Calculated properties

## α-quartz silicon dioxide, Li–N complex (Li_i–N_O), charge +1, spin 1/2, about C1 symmetry, nucleus: Li with 3 O at 1.94 to 1.98 Å, 1 N at 2.00 Å and 2 Si at 2.58 Å, part of the defect, 2.0 Å from the atom with the most spin
HSE results
isotropic ⁷Li hyperfine coupling a: -3.38 MHz
axial ⁷Li hyperfine coupling b (A∥ = a + 2b): 2.62 MHz
quadrupole coupling eQVzz/h of ⁷Li: -0.09 MHz
net spin on the atom (in its Voronoi cell): 0.003 electrons
net p spin on the atom (in its PAW sphere): -0.001 electrons

## m-hafnia, Li–La complex (Li_i–La_Hf), charge +1, spin 1/2, about C1 symmetry, nucleus: Li with 4 O at 1.83 to 2.02 Å and 3 Hf at 2.58 to 2.75 Å, part of the defect, 2.8 Å from the atom with the most spin
HSE results
isotropic ⁷Li hyperfine coupling a: -1.53 MHz
axial ⁷Li hyperfine coupling b (A∥ = a + 2b): 1.47 MHz
quadrupole coupling eQVzz/h of ⁷Li: -0.24 MHz
field-gradient asymmetry η: 0.79
net spin on the atom (in its Voronoi cell): -0.004 electrons

## wurtzite aluminum nitride (P6_3mc), vacancy–Li complex (V_N–Li_Al), charge +2, spin 1/2, about Cs symmetry, nucleus: Li with 3 N at 1.86 to 2.20 Å, part of the defect, 2.2 Å from the atom with the most spin
r2SCAN on HSE06 geometries results
isotropic ⁷Li hyperfine coupling a: -14.5 MHz
axial ⁷Li hyperfine coupling b (A∥ = a + 2b): 3.08 MHz
quadrupole coupling eQVzz/h of ⁷Li: 0.51 MHz
net spin on the atom (in its Voronoi cell): 0.028 electrons

## monoclinic gallium(III) oxide, Li–Fe complex (Li_Ga–Fe_Ga), charge +1, spin 3, on the Ga site with 4 O at a mean 1.84 Å and the Ga site with 6 O at a mean 2.00 Å, about C1 symmetry, nucleus: Li with 4 O at 1.85 to 1.96 Å, part of the defect, 3.32 Å from the atom with the most spin
r2SCAN on HSE06 geometries results
isotropic ⁷Li hyperfine coupling a: -0.59 MHz
axial ⁷Li hyperfine coupling b (A∥ = a + 2b): 0.49 MHz
quadrupole coupling eQVzz/h of ⁷Li: 0.17 MHz
net spin on the atom (in its Voronoi cell): -0.003 electrons

## magnesia (Fm-3m), Li substituting for Mg (Li_Mg), charge +1, spin 1, about Cs symmetry, nucleus: Li with 6 O at 1.96 to 2.31 Å, part of the defect, 2.31 Å from the atom with the most spin
DD-PBE0 on HSE06 geometries results
remark: HSE06, which gave the structure, may spread the hole too far
isotropic ⁷Li hyperfine coupling a: -7.50 MHz
axial ⁷Li hyperfine coupling b (A∥ = a + 2b): 0.75 MHz
quadrupole coupling eQVzz/h of ⁷Li: -0.10 MHz
net spin on the atom (in its Voronoi cell): -0.005 electrons